Calculated properties

Calculations on Gd2Au5Al10Si2 (I4/mmm) with r²SCAN yield a field gradient Vzz (Gd) of 9.66 ×10²¹ V/m², a field gradient's asymmetry (Gd) of 0.00, a quadrupole coupling size (Gd) of 297 MHz, a highest NQR line (Gd) of 148 MHz, a field gradient Vzz (Si) of -2.15 ×10²¹ V/m² and a field gradient's asymmetry (Si) of 0.00.
Calculations on hexagonal AuHf3Sb2Zr3 (P-62m) with r²SCAN yield a reflectance (450 nm) of 48 %, a reflectance (550 nm) of 53 %, a reflectance (633 nm) of 53 % and a reflectance (650 nm) of 55 %.
With r2SCAN+rVV10, we obtain for triclinic Sn2Te3 (P-1) a shear modulus of 10.0 GPa, a Young's modulus of 25.1 GPa, a Poisson ratio of 0.26, a density of 6.09 g/cm³, a hydrostatic bulk modulus of 16.3 GPa and a universal anisotropy index of 2.9.
With r²SCAN, we obtain for rhombohedral Ag8AlCa3 (R3m) a width of hyperbolic range of 0.00 eV and a mean interband ε2 from 800 to 2500 nm of 51.